First-principles data

crystal & case & theory & remark & result \\
\hline
amorphous SrTiO3 & reaction Ti-O + HF → Ti-F + H-O of one molecule with one Ti-O bond, at one 1.8 Å bond picked for a low transition state, with the attacked Ti bonded to 5 O, and the leaving O to 1 Ti and 3 Sr at angles of 100°, 100° and 106° to the bond & r2SCAN+rVV10 & this method missed its lab check on reaction energies; a learned potential made the glass; other bonds change too; the search is unsure in glasses with a metal; the molecule falls apart with no barrier; the attacked bond doesn't fully break & ΔE$_{rxn}$ (vs. free molecule + empty glass, negative = favourable) -1.72 eV \\
SiO$_{2}$(101) (α-cristobalite, 4.9 single silanols/nm²) & band of the symmetric C-H stretch of CH2 bonded to C and O (the lower in wavenumber of 2 such; one mode per cell) at the reacting site after the step O-HfCl3* + glycol → O-HfCl2(OCH2CH2OH)* + HCl (earlier: HfCl4 binds at O-H and loses Cl as HCl), cell covering 1.6 square nanometres & GGA-PBEsol & such values missed their lab check in r2SCAN+rVV10; another conformer than in r2SCAN+rVV10; the product may have lower forms & band position (harmonic approximation) 2932 1/cm \\